Calculated properties

| compound | method | mean net atomic charge of Na from Bader analysis [e] | mean net atomic charge of Ti from Bader analysis [e] | mean net atomic charge of As from Bader analysis [e] | mean net atomic charge of O from Bader analysis [e] |
|---|---|---|---|---|---|
| NASICON-type NaTi₂As₃O₁₂ | r2SCAN | 0.91 | 2.45 | 2.93 | -1.22 |